Computed values

At the r2SCAN level, tetragonal As₂O₅ (temperature: 300 K) shows a cubic forces at classical thermal displacements percent of harmonic of 13, a four phonon percent of heat carrying phonons scattering of 12 and a tunnelling percent of conductivity of 8.
According to r2SCAN+U, FeSc2SnO6 (space group P1) (at 600 K) has a cubic forces at classical thermal displacements percent of harmonic of 23, a four phonon percent of heat carrying phonons scattering of 9 and a tunnelling percent of conductivity of 14.
At the r2SCAN+U level, V2O3F (space group Imma) (at 300 K) shows a cubic forces at classical thermal displacements percent of harmonic of 15, a four phonon percent of heat carrying phonons scattering of 5 and a tunnelling percent of conductivity of 3.
According to r2SCAN, NaSrBO₃ (space group P2₁/c, monoclinic) (temperature: 300 K) has a cubic forces at classical thermal displacements percent of harmonic of 15, a four phonon percent of heat carrying phonons scattering of 16 and a tunnelling percent of conductivity of 29.
According to r2SCAN, Ca₂HfSnN₄ (space group P2/m, monoclinic) (temperature: 300 K) has a cubic forces at classical thermal displacements percent of harmonic of 13, a four phonon percent of heat carrying phonons scattering of 9 and a tunnelling percent of conductivity of 4.
According to r2SCAN, MgZnS₂ (space group Cm, monoclinic) (temperature: 600 K) has a cubic forces at classical thermal displacements percent of harmonic of 30, a four phonon percent of heat carrying phonons scattering of 16 and a tunnelling percent of conductivity of 3.
According to r2SCAN, Zr2FeNiSb2 (space group R3m) (at 300 K) has a cubic forces at classical thermal displacements percent of harmonic of 12, a four phonon percent of heat carrying phonons scattering of 4 and a tunnelling percent of conductivity of 1.
At the r2SCAN level, Ca₂BN₂H (space group Pnma, orthorhombic) (temperature: 300 K) shows a cubic forces at classical thermal displacements percent of harmonic of 17, a four phonon percent of heat carrying phonons scattering of 15 and a tunnelling percent of conductivity of 6.
At the r2SCAN level, MnFeGe (space group P-3m1, trigonal) (temperature: 300 K) shows a cubic forces at classical thermal displacements percent of harmonic of 18, a four phonon percent of heat carrying phonons scattering of 12 and a tunnelling percent of conductivity of 9.
At the r2SCAN+rVV10 level, In₃AsP₂ (space group Cc, monoclinic) (temperature: 600 K) shows a cubic forces at classical thermal displacements percent of harmonic of 26 and a four phonon percent of heat carrying phonons scattering of 38.
At the r2SCAN+U level, double perovskite Dy₂NiMnO₆ (temperature: 300 K) shows a cubic forces at classical thermal displacements percent of harmonic of 14, a four phonon percent of heat carrying phonons scattering of 6 and a tunnelling percent of conductivity of 5.
According to r2SCAN, HgZnS₂ (space group P-4m2, tetragonal) (temperature: 300 K) has a cubic forces at classical thermal displacements percent of harmonic of 23, a four phonon percent of heat carrying phonons scattering of 32 and a tunnelling percent of conductivity of 4.
According to r2SCAN+U, TmCoO3 (space group Pnma) (at 300 K) has a cubic forces at classical thermal displacements percent of harmonic of 14, a four phonon percent of heat carrying phonons scattering of 6 and a tunnelling percent of conductivity of 3.
At the r2SCAN level, BaLu₂S₄ (space group Pnma, orthorhombic) (temperature: 300 K) shows a cubic forces at classical thermal displacements percent of harmonic of 17, a four phonon percent of heat carrying phonons scattering of 4 and a tunnelling percent of conductivity of 5.
According to r2SCAN, Sm₃SbO₃ (space group C2/m, monoclinic) (temperature: 300 K) has a cubic forces at classical thermal displacements percent of harmonic of 17, a four phonon percent of heat carrying phonons scattering of 8 and a tunnelling percent of conductivity of 8.
According to r2SCAN, CuNb₂O₆ (space group P-1, triclinic) (temperature: 300 K) has a cubic forces at classical thermal displacements percent of harmonic of 15, a four phonon percent of heat carrying phonons scattering of 7 and a tunnelling percent of conductivity of 4.